DFT results

We ran AM05 on Al4 Cu1 Mn1 Ni2 in P4/mmm and found that its density of states within about 0.2 eV of the Fermi energy is 0.429 states/eV per atom, its spin polarization ratio near the Fermi energy is -7.16 % and its maximum local spin moment is 2.261 μ_B.
We ran PBEsol+SOC on Cl6 In2 Rb1 Ti1 in R3 ((0001) plane strained biaxially by +1.5%) and found that its density of states within about 0.2 eV of the Fermi energy is 0.685 states/eV per atom, its maximum local spin moment is 0.869 μ_B and its largest single-atom μ_orb (magnitude) is 0.054 μ_B.